Q: What does PET-OMat-S (machine-learned potential) give for PbSi4C5 (R3m) (+0.5% uniaxial strain along [0001])?
A: The volume is 12.0 Å³/atom.

Q: What does PET-OMat-S (machine-learned potential) give for cubic AgO₃Ta (+4.5% (001) biaxial strain, out-of-plane dimension fixed)?
A: The energy relative to the unstrained cell is 70.22 meV/atom and the mean in-plane stress, positive in tension is 17.24 GPa.

Q: What does PET-OMat-S (machine-learned potential) give for AsGeIr₆ (R3̄m)?
A: The volume is 15.3 Å³/atom.

Q: What does r²SCAN give for AlInO₃ (I4/mcm)?
A: The electron effective mass is 0.25 m_e.

Q: What does MACE-MPA-0 (machine-learned potential) give for Al₂BiLaO₆ (R32) (+1% (0001) biaxial strain)?
A: The energy relative to the unstrained cell is 2.790 meV/atom and the mean in-plane stress, positive in tension is 3.921 GPa.

Q: What does r²SCAN give for ordered Ge₀.₂₅Si₀.₇₅ (P2/m) (+2.4% (001) biaxial strain, out-of-plane dimension fixed)?
A: The lowest optical phonon at the zone centre (negative if imaginary) is 90.19 cm⁻¹.

Q: What does r2SCAN+rVV10 give for Mo3AlC2 (P63/mmc) (+1.2% biaxial strain in the (0001) plane)?
A: The density of states within about 0.4 eV of the Fermi level is 0.705 states/eV per atom.

Q: What does GGA-PBEsol give for K2PtCl6-type Cl₆MoRb₂?
A: The magnetic moment is 0.22 μB/atom.

Task: estimate the GGA-PBE result for CaGa₂Sb₂ (R3̄m).
Answer: density of states within about 0.2 eV of the Fermi level 0.071 states/eV per atom

Task: estimate the r2SCAN+D3(BJ) result for Bi₃SbTe₆ (Pm) (uniaxial strain ε = +1.2% along [100]).
Answer: lattice constant a 7.656 Å, lattice constant b 4.351 Å, lattice constant c 10.72 Å, density 7.265 g/cm³, mean distance to the nearest neighbour 3.063 Å and shortest distance from Sb to its first shell of neighbours 2.965 Å

Q: What does MACE-MPA-0 (machine-learned potential) give for Al₂GaGdO₆ (Cm)?
A: The formation energy is -2.77 eV/atom.

Task: estimate the DFT-LDA result for As₃GaIn₂ (I4̄m2) (lattice parameters set to In₂GaSb₃ values) (remark: without LO-TO splitting).
Answer: highest zone-center phonon 193 cm-1